Q: What does r2SCAN+rVV10 give for Y4GeAsTe2 (#10)?
A: The heat of formation is -1.6 eV/atom.

Task: estimate the r2SCAN+rVV10 result for KPtPaTe3 (#63).
Answer: heat of formation -1.0 eV/atom

Q: What does r²SCAN give for CaMg3Cu2 (#191)?
A: The heat of formation is 0.0 eV/atom.

Q: What does r²SCAN give for Zr2FeSi2 (#71)?
A: The heat of formation is -0.8 eV/atom.

Task: estimate the r²SCAN result for Ba6MgAg5 (#65).
Answer: heat of formation -0.2 eV/atom

Q: What does r2SCAN+rVV10 give for Sn2O(C4O4)·H2O (C2/m)?
A: The heat of formation is -0.9 eV/atom.

Q: What does r²SCAN give for CuAu2Al2 (Pmmn)?
A: The heat of formation is -0.3 eV/atom.

Q: What does r²SCAN give for Pr6MoO12 (#148)?
A: The heat of formation is -3.3 eV/atom.